First-principles data

We ran Boltzmann equation in r2SCAN, with Ca's mass set to 137.3 on Ca4OF6 [P42/nmc] (temperature: 300, mass of: Ca, mass: 137.3) and found that its share of κ_lat due to interband phonon tunnelling at 300 K (r2SCAN, Boltzmann equation, mass substitution on one element) is 9.84 %, its relative weight of four-phonon processes in the scattering of heat-conducting phonons at 300 K after changing the mass of one atomic species (r2SCAN Boltzmann transport) is 6.9 %, its mean free path above which phonons carry half of the heat at 300 K (Boltzmann transport equation, r²SCAN, altered mass for one element) is 39.9 nm, its lattice thermal conductivity along the a axis at 300 K from the Boltzmann transport equation in r2SCAN with the atomic mass of one element changed is 4.51 W m⁻¹ K⁻¹, its b-axis lattice thermal conductivity at 300 K (BTE, r2SCAN) with the atomic mass of one element changed is 4.51 W m⁻¹ K⁻¹ and its c-axis lattice thermal conductivity at 300 K from the Boltzmann transport equation in r2SCAN with the atomic mass of one element altered is 4.35 W m⁻¹ K⁻¹.

When olivine Mg2SiO4 (temperature: 300, mass of: O, mass: 79.0) is calculated with Boltzmann equation in r2SCAN, with O's mass set to 79, the share of κ_lat due to interband phonon tunnelling at 300 K (r2SCAN, Boltzmann equation, mass substitution on one element) is 5.32 %, the relative weight of four-phonon processes in the scattering of heat-conducting phonons at 300 K after changing the mass of one atomic species (r2SCAN Boltzmann transport) is 4.5 %, the mean free path above which phonons carry half of the heat at 300 K (Boltzmann transport equation, r²SCAN, altered mass for one element) is 35.5 nm, the lattice thermal conductivity along the a axis at 300 K from the Boltzmann transport equation in r2SCAN with the atomic mass of one element changed is 4.11 W m⁻¹ K⁻¹, the b-axis lattice thermal conductivity at 300 K (BTE, r2SCAN) with the atomic mass of one element changed is 6.80 W m⁻¹ K⁻¹ and the c-axis lattice thermal conductivity at 300 K from the Boltzmann transport equation in r2SCAN with the atomic mass of one element altered is 8.93 W m⁻¹ K⁻¹.

When AlSiTe [R-3m] (temperature: 300, mass of: Al, mass: 127.6) is calculated with Boltzmann equation in r2SCAN+rVV10, with Al's mass set to 127.6, the share of κ_lat due to interband phonon tunnelling at 300 K (r2SCAN, Boltzmann equation, mass substitution on one element) is 0.27 %, the relative weight of four-phonon processes in the scattering of heat-conducting phonons at 300 K after changing the mass of one atomic species (r2SCAN Boltzmann transport) is 20.1 %, the mean free path above which phonons carry half of the heat at 300 K (Boltzmann transport equation, r²SCAN, altered mass for one element) is 175.8 nm, the lattice thermal conductivity along the a axis at 300 K from the Boltzmann transport equation in r2SCAN with the atomic mass of one element changed is 31.41 W m⁻¹ K⁻¹, the b-axis lattice thermal conductivity at 300 K (BTE, r2SCAN) with the atomic mass of one element changed is 31.41 W m⁻¹ K⁻¹ and the c-axis lattice thermal conductivity at 300 K from the Boltzmann transport equation in r2SCAN with the atomic mass of one element altered is 2.01 W m⁻¹ K⁻¹.

We ran Boltzmann equation in r2SCAN, with Mg's mass set to 65.4 on MgBe2Te3 [Cc] (temperature: 300, mass of: Mg, mass: 65.4) and found that its share of κ_lat due to interband phonon tunnelling at 300 K (r2SCAN, Boltzmann equation, mass substitution on one element) is 1.14 %, its relative weight of four-phonon processes in the scattering of heat-conducting phonons at 300 K after changing the mass of one atomic species (r2SCAN Boltzmann transport) is 6.5 %, its mean free path above which phonons carry half of the heat at 300 K (Boltzmann transport equation, r²SCAN, altered mass for one element) is 186.2 nm, its lattice thermal conductivity along the a axis at 300 K from the Boltzmann transport equation in r2SCAN with the atomic mass of one element changed is 10.99 W m⁻¹ K⁻¹, its b-axis lattice thermal conductivity at 300 K (BTE, r2SCAN) with the atomic mass of one element changed is 10.34 W m⁻¹ K⁻¹ and its c-axis lattice thermal conductivity at 300 K from the Boltzmann transport equation in r2SCAN with the atomic mass of one element altered is 10.87 W m⁻¹ K⁻¹.

When Li4Sr2MgSi2N6 [C2/m] (temperature: 300, mass of: Li, mass: 1.0) is calculated with Boltzmann equation in r2SCAN, with Li's mass set to 1, the share of κ_lat due to interband phonon tunnelling at 300 K (r2SCAN, Boltzmann equation, mass substitution on one element) is 7.00 %, the relative weight of four-phonon processes in the scattering of heat-conducting phonons at 300 K after changing the mass of one atomic species (r2SCAN Boltzmann transport) is 9.0 %, the mean free path above which phonons carry half of the heat at 300 K (Boltzmann transport equation, r²SCAN, altered mass for one element) is 30.8 nm, the lattice thermal conductivity along the a axis at 300 K from the Boltzmann transport equation in r2SCAN with the atomic mass of one element changed is 5.56 W m⁻¹ K⁻¹, the b-axis lattice thermal conductivity at 300 K (BTE, r2SCAN) with the atomic mass of one element changed is 4.28 W m⁻¹ K⁻¹ and the c-axis lattice thermal conductivity at 300 K from the Boltzmann transport equation in r2SCAN with the atomic mass of one element altered is 5.46 W m⁻¹ K⁻¹.

We ran Boltzmann equation in r2SCAN, with Hg's mass set to 112.4 on CaHgO2 [R-3m] (temperature: 300, mass of: Hg, mass: 112.4) and found that its share of κ_lat due to interband phonon tunnelling at 300 K (r2SCAN, Boltzmann equation, mass substitution on one element) is 1.03 %, its relative weight of four-phonon processes in the scattering of heat-conducting phonons at 300 K after changing the mass of one atomic species (r2SCAN Boltzmann transport) is 6.6 %, its mean free path above which phonons carry half of the heat at 300 K (Boltzmann transport equation, r²SCAN, altered mass for one element) is 58.9 nm, its lattice thermal conductivity along the a axis at 300 K from the Boltzmann transport equation in r2SCAN with the atomic mass of one element changed is 15.58 W m⁻¹ K⁻¹, its b-axis lattice thermal conductivity at 300 K (BTE, r2SCAN) with the atomic mass of one element changed is 15.58 W m⁻¹ K⁻¹ and its c-axis lattice thermal conductivity at 300 K from the Boltzmann transport equation in r2SCAN with the atomic mass of one element altered is 23.20 W m⁻¹ K⁻¹.

We ran Boltzmann equation in r2SCAN, with Sr's mass set to 40.1 on Sr4Ti3O10 [I4/mmm] (temperature: 300, mass of: Sr, mass: 40.1) and found that its share of κ_lat due to interband phonon tunnelling at 300 K (r2SCAN, Boltzmann equation, mass substitution on one element) is 27.33 %, its relative weight of four-phonon processes in the scattering of heat-conducting phonons at 300 K after changing the mass of one atomic species (r2SCAN Boltzmann transport) is 20.5 %, its mean free path above which phonons carry half of the heat at 300 K (Boltzmann transport equation, r²SCAN, altered mass for one element) is 2.3 nm, its lattice thermal conductivity along the a axis at 300 K from the Boltzmann transport equation in r2SCAN with the atomic mass of one element changed is 5.03 W m⁻¹ K⁻¹, its b-axis lattice thermal conductivity at 300 K (BTE, r2SCAN) with the atomic mass of one element changed is 5.03 W m⁻¹ K⁻¹ and its c-axis lattice thermal conductivity at 300 K from the Boltzmann transport equation in r2SCAN with the atomic mass of one element altered is 2.62 W m⁻¹ K⁻¹.

We ran Boltzmann equation in r2SCAN+rVV10, with Zn's mass set to 112.4 on MgZn2Se3 [Imm2] (temperature: 300, mass of: Zn, mass: 112.4) and found that its share of κ_lat due to interband phonon tunnelling at 300 K (r2SCAN, Boltzmann equation, mass substitution on one element) is 0.83 %, its relative weight of four-phonon processes in the scattering of heat-conducting phonons at 300 K after changing the mass of one atomic species (r2SCAN Boltzmann transport) is 12.1 %, its mean free path above which phonons carry half of the heat at 300 K (Boltzmann transport equation, r²SCAN, altered mass for one element) is 187.1 nm, its lattice thermal conductivity along the a axis at 300 K from the Boltzmann transport equation in r2SCAN with the atomic mass of one element changed is 10.30 W m⁻¹ K⁻¹, its b-axis lattice thermal conductivity at 300 K (BTE, r2SCAN) with the atomic mass of one element changed is 8.43 W m⁻¹ K⁻¹ and its c-axis lattice thermal conductivity at 300 K from the Boltzmann transport equation in r2SCAN with the atomic mass of one element altered is 8.61 W m⁻¹ K⁻¹.

We ran Boltzmann equation in r2SCAN, with S's mass set to 79 on NaSmS2 [R-3m] (temperature: 300, mass of: S, mass: 79.0) and found that its share of κ_lat due to interband phonon tunnelling at 300 K (r2SCAN, Boltzmann equation, mass substitution on one element) is 2.00 %, its relative weight of four-phonon processes in the scattering of heat-conducting phonons at 300 K after changing the mass of one atomic species (r2SCAN Boltzmann transport) is 12.0 %, its mean free path above which phonons carry half of the heat at 300 K (Boltzmann transport equation, r²SCAN, altered mass for one element) is 20.1 nm, its lattice thermal conductivity along the a axis at 300 K from the Boltzmann transport equation in r2SCAN with the atomic mass of one element changed is 5.55 W m⁻¹ K⁻¹, its b-axis lattice thermal conductivity at 300 K (BTE, r2SCAN) with the atomic mass of one element changed is 5.55 W m⁻¹ K⁻¹ and its c-axis lattice thermal conductivity at 300 K from the Boltzmann transport equation in r2SCAN with the atomic mass of one element altered is 1.60 W m⁻¹ K⁻¹.

We ran Boltzmann equation in r2SCAN, with Ba's mass set to 40 on BaSiN2 [Cmce] (temperature: 300, mass of: Ba, mass: 40.0) and found that its share of κ_lat due to interband phonon tunnelling at 300 K (r2SCAN, Boltzmann equation, mass substitution on one element) is 3.81 %, its relative weight of four-phonon processes in the scattering of heat-conducting phonons at 300 K after changing the mass of one atomic species (r2SCAN Boltzmann transport) is 6.1 %, its mean free path above which phonons carry half of the heat at 300 K (Boltzmann transport equation, r²SCAN, altered mass for one element) is 26.9 nm, its lattice thermal conductivity along the a axis at 300 K from the Boltzmann transport equation in r2SCAN with the atomic mass of one element changed is 12.09 W m⁻¹ K⁻¹, its b-axis lattice thermal conductivity at 300 K (BTE, r2SCAN) with the atomic mass of one element changed is 5.52 W m⁻¹ K⁻¹ and its c-axis lattice thermal conductivity at 300 K from the Boltzmann transport equation in r2SCAN with the atomic mass of one element altered is 10.95 W m⁻¹ K⁻¹.

When NaTmGeO4 [Pnma] (temperature: 300, mass of: Na, mass: 132.9) is calculated with Boltzmann equation in r2SCAN, with Na's mass set to 132.9, the share of κ_lat due to interband phonon tunnelling at 300 K (r2SCAN, Boltzmann equation, mass substitution on one element) is 7.53 %, the relative weight of four-phonon processes in the scattering of heat-conducting phonons at 300 K after changing the mass of one atomic species (r2SCAN Boltzmann transport) is 10.0 %, the mean free path above which phonons carry half of the heat at 300 K (Boltzmann transport equation, r²SCAN, altered mass for one element) is 51.1 nm, the lattice thermal conductivity along the a axis at 300 K from the Boltzmann transport equation in r2SCAN with the atomic mass of one element changed is 2.87 W m⁻¹ K⁻¹, the b-axis lattice thermal conductivity at 300 K (BTE, r2SCAN) with the atomic mass of one element changed is 3.90 W m⁻¹ K⁻¹ and the c-axis lattice thermal conductivity at 300 K from the Boltzmann transport equation in r2SCAN with the atomic mass of one element altered is 3.41 W m⁻¹ K⁻¹.

We ran Boltzmann equation in r2SCAN, with Mg's mass set to 114.8 on MgInGaTe4 [I-4] (temperature: 300, mass of: Mg, mass: 114.8) and found that its share of κ_lat due to interband phonon tunnelling at 300 K (r2SCAN, Boltzmann equation, mass substitution on one element) is 1.00 %, its relative weight of four-phonon processes in the scattering of heat-conducting phonons at 300 K after changing the mass of one atomic species (r2SCAN Boltzmann transport) is 9.0 %, its mean free path above which phonons carry half of the heat at 300 K (Boltzmann transport equation, r²SCAN, altered mass for one element) is 78.1 nm, its lattice thermal conductivity along the a axis at 300 K from the Boltzmann transport equation in r2SCAN with the atomic mass of one element changed is 3.12 W m⁻¹ K⁻¹, its b-axis lattice thermal conductivity at 300 K (BTE, r2SCAN) with the atomic mass of one element changed is 3.12 W m⁻¹ K⁻¹ and its c-axis lattice thermal conductivity at 300 K from the Boltzmann transport equation in r2SCAN with the atomic mass of one element altered is 3.33 W m⁻¹ K⁻¹.

When Ca2OS [Pmmn] (temperature: 300, mass of: Ca, mass: 24.3) is calculated with Boltzmann equation in r2SCAN, with Ca's mass set to 24.3, the share of κ_lat due to interband phonon tunnelling at 300 K (r2SCAN, Boltzmann equation, mass substitution on one element) is 3.68 %, the relative weight of four-phonon processes in the scattering of heat-conducting phonons at 300 K after changing the mass of one atomic species (r2SCAN Boltzmann transport) is 15.6 %, the mean free path above which phonons carry half of the heat at 300 K (Boltzmann transport equation, r²SCAN, altered mass for one element) is 12.4 nm, the lattice thermal conductivity along the a axis at 300 K from the Boltzmann transport equation in r2SCAN with the atomic mass of one element changed is 8.95 W m⁻¹ K⁻¹, the b-axis lattice thermal conductivity at 300 K (BTE, r2SCAN) with the atomic mass of one element changed is 11.72 W m⁻¹ K⁻¹ and the c-axis lattice thermal conductivity at 300 K from the Boltzmann transport equation in r2SCAN with the atomic mass of one element altered is 5.99 W m⁻¹ K⁻¹.

When Al2GeTe [I-42d] (temperature: 300, mass of: Al, mass: 9.0) is calculated with Boltzmann equation in r2SCAN, with Al's mass set to 9, the share of κ_lat due to interband phonon tunnelling at 300 K (r2SCAN, Boltzmann equation, mass substitution on one element) is 0.49 %, the relative weight of four-phonon processes in the scattering of heat-conducting phonons at 300 K after changing the mass of one atomic species (r2SCAN Boltzmann transport) is 7.4 %, the mean free path above which phonons carry half of the heat at 300 K (Boltzmann transport equation, r²SCAN, altered mass for one element) is 303.7 nm, the lattice thermal conductivity along the a axis at 300 K from the Boltzmann transport equation in r2SCAN with the atomic mass of one element changed is 30.26 W m⁻¹ K⁻¹, the b-axis lattice thermal conductivity at 300 K (BTE, r2SCAN) with the atomic mass of one element changed is 30.26 W m⁻¹ K⁻¹ and the c-axis lattice thermal conductivity at 300 K from the Boltzmann transport equation in r2SCAN with the atomic mass of one element altered is 26.73 W m⁻¹ K⁻¹.

We ran Boltzmann equation in r2SCAN, with Se's mass set to 109 on OsSbSe [P21/c] (temperature: 300, mass of: Se, mass: 109.0) and found that its share of κ_lat due to interband phonon tunnelling at 300 K (r2SCAN, Boltzmann equation, mass substitution on one element) is 0.45 %, its relative weight of four-phonon processes in the scattering of heat-conducting phonons at 300 K after changing the mass of one atomic species (r2SCAN Boltzmann transport) is 3.2 %, its mean free path above which phonons carry half of the heat at 300 K (Boltzmann transport equation, r²SCAN, altered mass for one element) is 73.8 nm, its lattice thermal conductivity along the a axis at 300 K from the Boltzmann transport equation in r2SCAN with the atomic mass of one element changed is 21.97 W m⁻¹ K⁻¹, its b-axis lattice thermal conductivity at 300 K (BTE, r2SCAN) with the atomic mass of one element changed is 19.97 W m⁻¹ K⁻¹ and its c-axis lattice thermal conductivity at 300 K from the Boltzmann transport equation in r2SCAN with the atomic mass of one element altered is 21.67 W m⁻¹ K⁻¹.

When Ca2ZrTiGe2O10 [P-1] (temperature: 300, mass of: Ti, mass: 91.2) is calculated with Boltzmann equation in r2SCAN, with Ti's mass set to 91.2, the share of κ_lat due to interband phonon tunnelling at 300 K (r2SCAN, Boltzmann equation, mass substitution on one element) is 18.35 %, the relative weight of four-phonon processes in the scattering of heat-conducting phonons at 300 K after changing the mass of one atomic species (r2SCAN Boltzmann transport) is 11.7 %, the mean free path above which phonons carry half of the heat at 300 K (Boltzmann transport equation, r²SCAN, altered mass for one element) is 11.7 nm, the lattice thermal conductivity along the a axis at 300 K from the Boltzmann transport equation in r2SCAN with the atomic mass of one element changed is 3.03 W m⁻¹ K⁻¹, the b-axis lattice thermal conductivity at 300 K (BTE, r2SCAN) with the atomic mass of one element changed is 3.44 W m⁻¹ K⁻¹ and the c-axis lattice thermal conductivity at 300 K from the Boltzmann transport equation in r2SCAN with the atomic mass of one element altered is 3.10 W m⁻¹ K⁻¹.

We ran Boltzmann equation in r2SCAN, with Li's mass set to 1 on ferroelectric LiNbO3 [R3c] (temperature: 300, grain: 50, mass of: Li, mass: 1.0) and found that its share of κ_lat due to interband phonon tunnelling at 300 K (r2SCAN, Boltzmann equation, mass substitution on one element) is 4.94 %, its relative weight of four-phonon processes in the scattering of heat-conducting phonons at 300 K after changing the mass of one atomic species (r2SCAN Boltzmann transport) is 5.7 %, its mean free path above which phonons carry half of the heat at 300 K (Boltzmann transport equation, r²SCAN, altered mass for one element) is 30.3 nm, its lattice thermal conductivity along the a axis at 300 K from the Boltzmann transport equation in r2SCAN with the atomic mass of one element changed is 7.56 W m⁻¹ K⁻¹, its b-axis lattice thermal conductivity at 300 K (BTE, r2SCAN) with the atomic mass of one element changed is 7.56 W m⁻¹ K⁻¹ and its c-axis lattice thermal conductivity at 300 K from the Boltzmann transport equation in r2SCAN with the atomic mass of one element altered is 8.66 W m⁻¹ K⁻¹.

We ran Boltzmann equation in r2SCAN, with Na's mass set to 85 on NaInS2 [R-3m] (temperature: 300, mass of: Na, mass: 85.0) and found that its share of κ_lat due to interband phonon tunnelling at 300 K (r2SCAN, Boltzmann equation, mass substitution on one element) is 6.33 %, its relative weight of four-phonon processes in the scattering of heat-conducting phonons at 300 K after changing the mass of one atomic species (r2SCAN Boltzmann transport) is 12.4 %, its mean free path above which phonons carry half of the heat at 300 K (Boltzmann transport equation, r²SCAN, altered mass for one element) is 17.9 nm, its lattice thermal conductivity along the a axis at 300 K from the Boltzmann transport equation in r2SCAN with the atomic mass of one element changed is 2.93 W m⁻¹ K⁻¹, its b-axis lattice thermal conductivity at 300 K (BTE, r2SCAN) with the atomic mass of one element changed is 2.93 W m⁻¹ K⁻¹ and its c-axis lattice thermal conductivity at 300 K from the Boltzmann transport equation in r2SCAN with the atomic mass of one element altered is 1.86 W m⁻¹ K⁻¹.

When CuIn3P2Se2 [P-4m2] (temperature: 300, mass of: Cu, mass: 107.9) is calculated with Boltzmann equation in r2SCAN+rVV10, with Cu's mass set to 107.9, the share of κ_lat due to interband phonon tunnelling at 300 K (r2SCAN, Boltzmann equation, mass substitution on one element) is 0.75 %, the relative weight of four-phonon processes in the scattering of heat-conducting phonons at 300 K after changing the mass of one atomic species (r2SCAN Boltzmann transport) is 20.3 %, the mean free path above which phonons carry half of the heat at 300 K (Boltzmann transport equation, r²SCAN, altered mass for one element) is 161.6 nm, the lattice thermal conductivity along the a axis at 300 K from the Boltzmann transport equation in r2SCAN with the atomic mass of one element changed is 8.64 W m⁻¹ K⁻¹, the b-axis lattice thermal conductivity at 300 K (BTE, r2SCAN) with the atomic mass of one element changed is 8.64 W m⁻¹ K⁻¹ and the c-axis lattice thermal conductivity at 300 K from the Boltzmann transport equation in r2SCAN with the atomic mass of one element altered is 4.89 W m⁻¹ K⁻¹.

We ran Boltzmann equation in r2SCAN, with Te's mass set to 79 on Cu2CdSiTe3S [Cm] (temperature: 300, mass of: Te, mass: 79.0) and found that its share of κ_lat due to interband phonon tunnelling at 300 K (r2SCAN, Boltzmann equation, mass substitution on one element) is 2.31 %, its relative weight of four-phonon processes in the scattering of heat-conducting phonons at 300 K after changing the mass of one atomic species (r2SCAN Boltzmann transport) is 12.7 %, its mean free path above which phonons carry half of the heat at 300 K (Boltzmann transport equation, r²SCAN, altered mass for one element) is 186.8 nm, its lattice thermal conductivity along the a axis at 300 K from the Boltzmann transport equation in r2SCAN with the atomic mass of one element changed is 3.98 W m⁻¹ K⁻¹, its b-axis lattice thermal conductivity at 300 K (BTE, r2SCAN) with the atomic mass of one element changed is 3.62 W m⁻¹ K⁻¹ and its c-axis lattice thermal conductivity at 300 K from the Boltzmann transport equation in r2SCAN with the atomic mass of one element altered is 3.61 W m⁻¹ K⁻¹.

We ran Boltzmann equation in r2SCAN+rVV10, with Rb's mass set to 23 on Rb2SiP2 [Ibam] (temperature: 300, mass of: Rb, mass: 23.0) and found that its share of κ_lat due to interband phonon tunnelling at 300 K (r2SCAN, Boltzmann equation, mass substitution on one element) is 5.41 %, its relative weight of four-phonon processes in the scattering of heat-conducting phonons at 300 K after changing the mass of one atomic species (r2SCAN Boltzmann transport) is 10.4 %, its mean free path above which phonons carry half of the heat at 300 K (Boltzmann transport equation, r²SCAN, altered mass for one element) is 19.7 nm, its lattice thermal conductivity along the a axis at 300 K from the Boltzmann transport equation in r2SCAN with the atomic mass of one element changed is 1.80 W m⁻¹ K⁻¹, its b-axis lattice thermal conductivity at 300 K (BTE, r2SCAN) with the atomic mass of one element changed is 1.37 W m⁻¹ K⁻¹ and its c-axis lattice thermal conductivity at 300 K from the Boltzmann transport equation in r2SCAN with the atomic mass of one element altered is 5.83 W m⁻¹ K⁻¹.

We ran Boltzmann equation in r2SCAN, with Sr's mass set to 40.1 on Li2SrSiO4 [I-42m] (temperature: 300, mass of: Sr, mass: 40.1) and found that its share of κ_lat due to interband phonon tunnelling at 300 K (r2SCAN, Boltzmann equation, mass substitution on one element) is 5.23 %, its relative weight of four-phonon processes in the scattering of heat-conducting phonons at 300 K after changing the mass of one atomic species (r2SCAN Boltzmann transport) is 6.2 %, its mean free path above which phonons carry half of the heat at 300 K (Boltzmann transport equation, r²SCAN, altered mass for one element) is 19.3 nm, its lattice thermal conductivity along the a axis at 300 K from the Boltzmann transport equation in r2SCAN with the atomic mass of one element changed is 7.33 W m⁻¹ K⁻¹, its b-axis lattice thermal conductivity at 300 K (BTE, r2SCAN) with the atomic mass of one element changed is 7.33 W m⁻¹ K⁻¹ and its c-axis lattice thermal conductivity at 300 K from the Boltzmann transport equation in r2SCAN with the atomic mass of one element altered is 5.40 W m⁻¹ K⁻¹.

When SrLu2O4 [Cmcm] (temperature: 300, grain: 20, mass of: Lu, mass: 45.0) is calculated with Boltzmann equation in r2SCAN, with Lu's mass set to 45, the share of κ_lat due to interband phonon tunnelling at 300 K (r2SCAN, Boltzmann equation, mass substitution on one element) is 3.89 %, the relative weight of four-phonon processes in the scattering of heat-conducting phonons at 300 K after changing the mass of one atomic species (r2SCAN Boltzmann transport) is 7.5 %, the mean free path above which phonons carry half of the heat at 300 K (Boltzmann transport equation, r²SCAN, altered mass for one element) is 26.2 nm, the lattice thermal conductivity along the a axis at 300 K from the Boltzmann transport equation in r2SCAN with the atomic mass of one element changed is 14.05 W m⁻¹ K⁻¹, the b-axis lattice thermal conductivity at 300 K (BTE, r2SCAN) with the atomic mass of one element changed is 7.60 W m⁻¹ K⁻¹ and the c-axis lattice thermal conductivity at 300 K from the Boltzmann transport equation in r2SCAN with the atomic mass of one element altered is 7.87 W m⁻¹ K⁻¹.

We ran Boltzmann equation in r2SCAN, with Cd's mass set to 65.4 on Cu2CdGeS4 [I-42m] (temperature: 300, mass of: Cd, mass: 65.4) and found that its share of κ_lat due to interband phonon tunnelling at 300 K (r2SCAN, Boltzmann equation, mass substitution on one element) is 2.51 %, its relative weight of four-phonon processes in the scattering of heat-conducting phonons at 300 K after changing the mass of one atomic species (r2SCAN Boltzmann transport) is 19.4 %, its mean free path above which phonons carry half of the heat at 300 K (Boltzmann transport equation, r²SCAN, altered mass for one element) is 114.8 nm, its lattice thermal conductivity along the a axis at 300 K from the Boltzmann transport equation in r2SCAN with the atomic mass of one element changed is 6.09 W m⁻¹ K⁻¹, its b-axis lattice thermal conductivity at 300 K (BTE, r2SCAN) with the atomic mass of one element changed is 6.09 W m⁻¹ K⁻¹ and its c-axis lattice thermal conductivity at 300 K from the Boltzmann transport equation in r2SCAN with the atomic mass of one element altered is 5.07 W m⁻¹ K⁻¹.